At the DFT-r2SCAN level, a neutral Sc antisite on the Nb site in Ba3ScNb2O9 (#164) (cell size N_atoms = 45) shows a mean outward relaxation of the nearest neighbours around the defect of 0.087 Å and a maximum host-atom displacement of 0.090 Å.

According to DFT-r2SCAN, a neutral Pd monovacancy in CsRbPdS2 (#44) (cell size N_atoms = 35) has a mean outward relaxation of the nearest neighbours around the defect of 0.052 Å and a maximum host-atom displacement of 0.260 Å.

According to DFT-r2SCAN, a neutral O monovacancy (site 1 of 6) in TaNbO5 (#5) (cell size N_atoms = 28) has a mean outward relaxation of the nearest neighbours around the defect of -0.023 Å and a maximum host-atom displacement of 0.067 Å.

At the DFT-r2SCAN level, a neutral O monovacancy in RbLiWO4 (#82) (cell size N_atoms = 28) shows a mean outward relaxation of the nearest neighbours around the defect of -0.095 Å and a maximum host-atom displacement of 0.966 Å.

According to DFT-r2SCAN, a neutral Zn antisite on the Hg site (site 2 of 4) in ordered Mg0.125Hg0.5Zn0.375S (#156) (cell size N_atoms = 48) has a mean outward relaxation of the nearest neighbours around the defect of -0.190 Å and a maximum host-atom displacement of 0.249 Å.

At the DFT-PBEsol level, a neutral Rh monovacancy in CsCl-type SmRh (cell size N_atoms = 32) shows a mean outward relaxation of the nearest neighbours around the defect of -0.010 Å and a maximum host-atom displacement of 0.035 Å.

According to DFT-r2SCAN, a neutral Mg antisite on the Ni site (site 4 of 4) in MgZr3Ni8 (#8) (cell size N_atoms = 36) has a mean outward relaxation of the nearest neighbours around the defect of 0.041 Å and a maximum host-atom displacement of 0.130 Å.

According to DFT-r2SCAN, a neutral Cu antisite on the In site in Pd2CuIn (#139) (cell size N_atoms = 32) has a mean outward relaxation of the nearest neighbours around the defect of -0.061 Å and a maximum host-atom displacement of 0.072 Å.

According to DFT-HSE06, a neutral O monovacancy (site 3 of 4) in Lu2Si2O7 (#92) (cell size N_atoms = 44) has a mean outward relaxation of the nearest neighbours around the defect of -0.226 Å and a maximum host-atom displacement of 0.236 Å.

At the DFT-r2SCAN level, a neutral Ga antisite on the P site in ordered Ga0.75Al0.25P0.25As0.75 (#25) (cell size N_atoms = 32) shows a mean outward relaxation of the nearest neighbours around the defect of 0.065 Å and a maximum host-atom displacement of 0.152 Å.

At the DFT-HSE06 level, a neutral Se monovacancy (site 3 of 3) in Cs2GeSe3 (#12) (cell size N_atoms = 36) shows a mean outward relaxation of the nearest neighbours around the defect of -0.285 Å and a maximum host-atom displacement of 0.469 Å.

At the DFT-r2SCAN level, a neutral W vacancy (site 1 of 3) in Ta2W5Mo (Pbam) (32-atom cell) shows a mean outward relaxation of the nearest neighbours around the defect of -0.038 Å and a maximum host-atom displacement of 0.067 Å.

At the DFT-r2SCAN level, a neutral N monovacancy (next to 2 Al and 2 B) in AlBN2 (#115) (cell size N_atoms = 32) shows a mean outward relaxation of the nearest neighbours around the defect of -0.028 Å and a maximum host-atom displacement of 0.159 Å.

According to DFT-r2SCAN, a neutral Al monovacancy (site 3 of 6) in ordered Ga0.25Al0.75As (#160) (cell size N_atoms = 48) has a mean outward relaxation of the nearest neighbours around the defect of -0.148 Å and a maximum host-atom displacement of 0.159 Å.

At the DFT-r2SCAN level, a neutral O monovacancy (6-fold site) in Sr2RuZnO6 (#87) (cell size N_atoms = 40) shows a mean outward relaxation of the nearest neighbours around the defect of 0.128 Å and a maximum host-atom displacement of 0.232 Å.

According to DFT-r2SCAN, a neutral Ga monovacancy (site 2 of 2) in InGa6As7 (#146) (cell size N_atoms = 28) has a mean outward relaxation of the nearest neighbours around the defect of -0.202 Å and a maximum host-atom displacement of 0.285 Å.

At the DFT-r2SCAN level, a neutral Pd monovacancy (site 5 of 5) in MoPd12Au3 (#123) (cell size N_atoms = 32) shows a mean outward relaxation of the nearest neighbours around the defect of -0.036 Å and a maximum host-atom displacement of 0.085 Å.

At the DFT-r2SCAN level, a neutral Si monovacancy in V-phase Sc2AlSi2 (cell size N_atoms = 30) shows a mean outward relaxation of the nearest neighbours around the defect of -0.023 Å and a maximum host-atom displacement of 0.096 Å.

At the DFT-r2SCAN level, a neutral Si-on-Mo antisite (site 1 of 3) in MoSiC2 (P1) (24-atom cell) shows a mean outward relaxation of the nearest neighbours around the defect of -0.206 Å and a maximum host-atom displacement of 0.429 Å.

According to DFT-PBEsol, a neutral Ag vacancy (13-fold site) in TiAg2Cu3Al4 (Cm) (30-atom cell) has a mean outward relaxation of the nearest neighbours around the defect of -0.105 Å and a maximum host-atom displacement of 0.411 Å.

At the DFT-r2SCAN level, a neutral S antisite on the Se site in HfSn3S6Se2 (#12) (cell size N_atoms = 24) shows a mean outward relaxation of the nearest neighbours around the defect of -0.021 Å and a maximum host-atom displacement of 0.150 Å.

According to r²SCAN+D3(BJ), a neutral Ta monovacancy (next to 4 S and 2 Se) in Ta3MoS6Se2 (#44) (cell size N_atoms = 24) has a mean outward relaxation of the nearest neighbours around the defect of -0.093 Å and a maximum host-atom displacement of 0.530 Å.

According to DFT-r2SCAN, a neutral Mg antisite on the Cd site (site 2 of 2) in ordered Mg0.375Cd0.25Zn0.375S (#6) (cell size N_atoms = 32) has a mean outward relaxation of the nearest neighbours around the defect of -0.077 Å and a maximum host-atom displacement of 0.096 Å.

At the DFT-r2SCAN level, a neutral As antisite on the Sb site (next to 4 Ga) in ordered Ga0.75Al0.25As0.5Sb0.5 (#6) (cell size N_atoms = 32) shows a mean outward relaxation of the nearest neighbours around the defect of -0.129 Å and a maximum host-atom displacement of 0.143 Å.

According to DFT-r2SCAN, a neutral Ni monovacancy in NiHg4 (#229) (cell size N_atoms = 25) has a mean outward relaxation of the nearest neighbours around the defect of -0.053 Å and a maximum host-atom displacement of 0.067 Å.

According to DFT-HSE06, a neutral Al vacancy (site 2 of 3) in InGa4Al3N8 (Cm) (32-atom cell) has a mean outward relaxation of the nearest neighbours around the defect of 0.290 Å and a maximum host-atom displacement of 0.368 Å.

At the DFT-r2SCAN level, a neutral C monovacancy in cubic antiperovskite Fe3ZnC (cell size N_atoms = 35) shows a mean outward relaxation of the nearest neighbours around the defect of -0.148 Å and a maximum host-atom displacement of 0.151 Å.

At the DFT-r2SCAN level, a neutral Mg monovacancy in ordered Mg0.25Cd0.75S0.25Te0.75 (#160) (cell size N_atoms = 32) shows a mean outward relaxation of the nearest neighbours around the defect of -0.186 Å and a maximum host-atom displacement of 0.286 Å.

According to DFT-r2SCAN, a neutral Pt antisite on the Ru site in RuPt (#166) (cell size N_atoms = 32) has a mean outward relaxation of the nearest neighbours around the defect of 0.031 Å and a maximum host-atom displacement of 0.031 Å.

At the DFT-r2SCAN level, a neutral Te antisite on the S site in CdZn2STe2 (#156) (cell size N_atoms = 24) shows a mean outward relaxation of the nearest neighbours around the defect of 0.201 Å and a maximum host-atom displacement of 0.256 Å.

At the DFT-r2SCAN level, a neutral Ag monovacancy in Mg5AgZn2 (#69) (cell size N_atoms = 32) shows a mean outward relaxation of the nearest neighbours around the defect of 0.012 Å and a maximum host-atom displacement of 0.053 Å.

At the DFT-r2SCAN level, a neutral Sr monovacancy (next to 4 Ag and 3 Ga) in Sr2AgGa (#11) (cell size N_atoms = 32) shows a mean outward relaxation of the nearest neighbours around the defect of 0.053 Å and a maximum host-atom displacement of 0.188 Å.